Crystal	Space group	Method	Result
CaAgSb	F-43m, cubic	the learned potential PET-MAD, at its own relaxed structure and not DFT's	volume V from ML-potential-only geometry optimization 26.13 Å³ per atom; MLIP formation energy of the MLIP-relaxed structure -0.735 eV/atom; E_hull (ML potential only, no DFT relaxation) 74 meV atom⁻¹
MnPd2Sn3	P-4m2	r²SCAN	magnetic moment per atom 0.73 Bohr magnetons per atom
Rb2AuP	Cmcm	PBE	formation energy from the elements -0.47 eV/atom
AlTi3N5	Cm, monoclinic	r²SCAN	average volume per atom 10.6 Å³ per atom